First-principles data

When TaWMo2Se8 [Imm2] is calculated with r²SCAN+D3(BJ), the lattice constant a is 3.344 Å, the lattice constant b is 25.86 Å, the lattice constant c is 5.789 Å, the density is 7.885 g/cm³ and the mean distance to the nearest neighbour is 2.537 Å.

We ran HSE06 on MgIn2SiN4 [I-42m] (+0.8% biaxial strain in the (001) plane) and found that its lattice constant a is 4.820 Å, its lattice constant c is 8.905 Å, its density is 5.427 g/cm³, its mean distance to the nearest neighbour is 1.905 Å, its shortest distance from Si to its first shell of neighbours is 1.764 Å and its longest distance from Si to its first shell of neighbours is 1.764 Å.